Calculated properties

AgYSrSe$_3$ (space group P2$_1$/m), (010) face, 8.2 Å film / DFT-PBEsol / electron affinity 3.4 eV